Formula  Case  Method  Remark  log10 relative uptake rate (H-terminated Si vs. SiO2, 150 °C, lower limit)  log10 relative uptake rate (H-terminated Si vs. SiO2, 250 °C, lower limit)  log10 relative uptake rate (H-terminated Si vs. SiO2, 350 °C, lower limit)  Upper bound on log₁₀[r_uptake(H-terminated Si)/r_uptake(SiO2)] at T = 150 °C  Upper bound on log₁₀[r_uptake(H-terminated Si)/r_uptake(SiO2)] at T = 250 °C  Upper bound on log₁₀[r_uptake(H-terminated Si)/r_uptake(SiO2)] at T = 350 °C
Si(100)-(2×1), with one H on each dimer atom versus amorphous SiO2 with 4.1 OH per nm²  initial uptake of bis(ethylbenzene)molybdenum with no inhibitor, precursor at 10 Pa  transition-state theory on optB88-vdW//r²SCAN+rVV10 (no better than guessing on published processes)  r2SCAN+rVV10 missed its lab check on sticking probabilities; first steps on ideal surfaces, not a film's selectivity; one patch of a glass that a learned potential made; the limits are for a further step that takes 1 s or no time; the slab has a lower form; this approach missed its lab check on selectivity; uptake on H-terminated Si is rough; uptake on SiO2 is rough  -16.7  -12.6  -10.5  -8.0  -3.8  -0.9